DFT results

According to DFT (r2SCAN), BaPtGa3 (space group I4mm) has an electrons per atom (filled shells, Ga 4p) of 2.2 and a band centre from the Fermi level (filled shells, Ga 4p) of -2.97 eV.
According to DFT (r2SCAN), PdIrTeO6 (space group P-31c) has an electrons per atom (filled shells, Pd 4d) of 8.4, a band centre from the Fermi level (filled shells, Pd 4d) of -2.73 eV, an electrons per atom (filled shells, Ir 5d) of 6.7, a band centre from the Fermi level (filled shells, Ir 5d) of -3.41 eV, an electrons per atom (filled shells, Te 5s) of 0.9 and a band centre from the Fermi level (filled shells, Te 5s) of -10.55 eV.
At the DFT (r2SCAN) level, TaIrPd2 (space group Amm2) shows an electrons per atom (filled shells, Ta 5d) of 3.7, a band centre from the Fermi level (filled shells, Ta 5d) of -3.56 eV, an electrons per atom (filled shells, Pd 4d) of 9.2, a band centre from the Fermi level (filled shells, Pd 4d) of -3.87 eV, an electrons per atom (filled shells, Ir 5d) of 8.0 and a band centre from the Fermi level (filled shells, Ir 5d) of -3.30 eV.
At the r2SCAN+rVV10 level, Cs5NaCl6 (space group C2/m) shows an electrons per atom (filled shells, Cs 5p) of 6.0, a band centre from the valence band top (filled shells, Cs 5p) of -5.95 eV, an electrons per atom (filled shells, Cl 3p) of 5.8 and a band centre from the valence band top (filled shells, Cl 3p) of -0.37 eV.
At the DFT (r2SCAN) level, Eu7Au3 (space group P63mc) shows an electrons per atom (filled shells, Eu 5d) of 1.5, a band centre from the Fermi level (filled shells, Eu 5d) of -1.77 eV, an electrons per atom (filled shells, Eu 4f) of 6.9, a band centre from the Fermi level (filled shells, Eu 4f) of -0.56 eV, an electrons per atom (filled shells, Au 5d) of 9.6 and a band centre from the Fermi level (filled shells, Au 5d) of -4.95 eV.
According to r2SCAN+rVV10, PaIBr (space group C2/m) has an electrons per atom (filled shells, Pa 6d) of 2.9, an electrons per atom (filled shells, Pa 5f) of 1.7, a band centre from the valence band top (filled shells, Pa 5f) of -0.89 eV, an electrons per atom (filled shells, I 5p) of 5.0, a band centre from the valence band top (filled shells, I 5p) of -3.92 eV and an electrons per atom (filled shells, Br 4p) of 5.1.
At the r2SCAN+U level, Sr2GaUO6 (space group P21/c) shows an electrons per atom (filled shells, U 5f) of 2.6, a band centre from the valence band top (filled shells, U 5f) of -1.59 eV, an electrons per atom (filled shells, O 2p) of 4.9 and a band centre from the valence band top (filled shells, O 2p) of -2.91 eV.
At the DFT (r2SCAN) level, AuIn8Sn2 (space group C2/m) shows an electrons per atom (filled shells, Au 5d) of 9.6, a band centre from the Fermi level (filled shells, Au 5d) of -4.95 eV, an electrons per atom (filled shells, In 5s) of 1.3, a band centre from the Fermi level (filled shells, In 5s) of -4.71 eV, an electrons per atom (filled shells, In 5p) of 1.7 and a band centre from the Fermi level (filled shells, In 5p) of -3.64 eV.
According to r2SCAN+rVV10, RbK2VSe4 (space group I-42m) has an electrons per atom (filled shells, Rb 4p) of 6.0, a band centre from the valence band top (filled shells, Rb 4p) of -10.49 eV, an electrons per atom (filled shells, K 3p) of 6.0, a band centre from the valence band top (filled shells, K 3p) of -13.41 eV, an electrons per atom (filled shells, V 3d) of 3.7 and a band centre from the valence band top (filled shells, V 3d) of -1.96 eV.
At the DFT (r2SCAN) level, Rh2Ga3 (space group I4/mmm) shows an electrons per atom (filled shells, Rh 4d) of 8.4, a band centre from the Fermi level (filled shells, Rh 4d) of -2.94 eV, an electrons per atom (filled shells, Ga 4s) of 1.0, a band centre from the Fermi level (filled shells, Ga 4s) of -7.37 eV, an electrons per atom (filled shells, Ga 4p) of 2.0 and a band centre from the Fermi level (filled shells, Ga 4p) of -4.70 eV.
At the DFT (r2SCAN) level, Ti4CuGaN2 (space group P-6m2) shows an electrons per atom (filled shells, Ti 3d) of 2.7, a band centre from the Fermi level (filled shells, Ti 3d) of -2.45 eV, an electrons per atom (filled shells, Cu 3d) of 9.7, a band centre from the Fermi level (filled shells, Cu 3d) of -3.04 eV, an electrons per atom (filled shells, Ga 4s) of 1.2 and a band centre from the Fermi level (filled shells, Ga 4s) of -6.26 eV.
At the DFT (r2SCAN) level, Ti4PdC2 (space group Cmcm) shows an electrons per atom (filled shells, Ti 3d) of 2.8, a band centre from the Fermi level (filled shells, Ti 3d) of -2.20 eV, an electrons per atom (filled shells, Pd 4d) of 9.1, a band centre from the Fermi level (filled shells, Pd 4d) of -4.11 eV, an electrons per atom (filled shells, C 2p) of 3.4 and a band centre from the Fermi level (filled shells, C 2p) of -3.20 eV.
At the DFT (r2SCAN) level, V3W (space group P4/mmm) shows an electrons per atom (filled shells, V 3d) of 3.9, a band centre from the Fermi level (filled shells, V 3d) of -1.47 eV, an electrons per atom (filled shells, W 5d) of 5.1 and a band centre from the Fermi level (filled shells, W 5d) of -2.22 eV.
According to DFT (r2SCAN), Tb2Pd2Sn (space group P4/mbm) has an electrons per atom (filled shells, Sn 5p) of 2.9 and a band centre from the Fermi level (filled shells, Sn 5p) of -2.61 eV.
At the DFT (r2SCAN) level, LaYIr2Ga4 (space group Amm2) shows an electrons per atom (filled shells, La 5d) of 2.2, a band centre from the Fermi level (filled shells, La 5d) of -2.93 eV, an electrons per atom (filled shells, La 4f) of 0.2, a band centre from the Fermi level (filled shells, La 4f) of -1.90 eV, an electrons per atom (filled shells, Y 4d) of 1.9 and a band centre from the Fermi level (filled shells, Y 4d) of -2.78 eV.
According to r2SCAN+rVV10, NiTi4Te8 (space group C2/m) has an electrons per atom (filled shells, Te 5p) of 4.4 and a band centre from the Fermi level (filled shells, Te 5p) of -3.31 eV.
According to r2SCAN+rVV10, C14H11Cl2NO (space group P-1) has an electrons per atom (filled shells, N 2p) of 3.7, a band centre from the valence band top (filled shells, N 2p) of -5.61 eV, an electrons per atom (filled shells, Cl 3p) of 5.1 and a band centre from the valence band top (filled shells, Cl 3p) of -3.98 eV.
According to DFT (r2SCAN), Y2Rh12Sb7 (space group P-3) has an electrons per atom (filled shells, Sb 5p) of 3.2 and a band centre from the Fermi level (filled shells, Sb 5p) of -4.53 eV.
According to DFT (r2SCAN), Ni2AuSi4 (space group R-3m) has an electrons per atom (filled shells, Ni 3d) of 8.9, a band centre from the Fermi level (filled shells, Ni 3d) of -3.53 eV, an electrons per atom (filled shells, Au 5d) of 9.5, a band centre from the Fermi level (filled shells, Au 5d) of -5.44 eV, an electrons per atom (filled shells, Si 3p) of 2.9 and a band centre from the Fermi level (filled shells, Si 3p) of -4.78 eV.
According to DFT (r2SCAN), BaAgZnIn2 (space group Imm2) has an electrons per atom (filled shells, Ba 5p) of 6.0, a band centre from the Fermi level (filled shells, Ba 5p) of -13.79 eV, an electrons per atom (filled shells, Ag 4d) of 9.8, a band centre from the Fermi level (filled shells, Ag 4d) of -4.81 eV, an electrons per atom (filled shells, Zn 3d) of 10 and a band centre from the Fermi level (filled shells, Zn 3d) of -7.40 eV.
At the r2SCAN+rVV10 level, C14H13CuN2O6P (space group P-1) shows an electrons per atom (filled shells, C 2p) of 2.7, a band centre from the valence band top (filled shells, C 2p) of -5.26 eV, an electrons per atom (filled shells, P 3p) of 1.2, a band centre from the valence band top (filled shells, P 3p) of -5.84 eV, an electrons per atom (filled shells, O 2p) of 4.9 and a band centre from the valence band top (filled shells, O 2p) of -3.45 eV.
At the DFT (r2SCAN) level, Ti5CrSb2 (space group I4/mcm) shows an electrons per atom (filled shells, Ti 3d) of 3.0, a band centre from the Fermi level (filled shells, Ti 3d) of -1.46 eV, an electrons per atom (filled shells, Cr 3d) of 5.1, a band centre from the Fermi level (filled shells, Cr 3d) of -1.98 eV, an electrons per atom (filled shells, Sb 5s) of 1.5 and a band centre from the Fermi level (filled shells, Sb 5s) of -10.43 eV.
At the DFT (r2SCAN) level, Mg3Pt4In4 (space group Immm) shows an electrons per atom (filled shells, Pt 5d) of 9.2, a band centre from the Fermi level (filled shells, Pt 5d) of -3.36 eV, an electrons per atom (filled shells, In 5s) of 1.2, a band centre from the Fermi level (filled shells, In 5s) of -5.85 eV, an electrons per atom (filled shells, In 5p) of 2.2 and a band centre from the Fermi level (filled shells, In 5p) of -3.82 eV.
According to r2SCAN+U, CaNiGe2O6 (space group P21/c) has an electrons per atom (filled shells, Ni 3d) of 8.2, a band centre from the valence band top (filled shells, Ni 3d) of -2.40 eV, an electrons per atom (filled shells, Ge 4s) of 0.5, a band centre from the valence band top (filled shells, Ge 4s) of -7.86 eV, an electrons per atom (filled shells, Ge 4p) of 1.0 and a band centre from the valence band top (filled shells, Ge 4p) of -4.87 eV.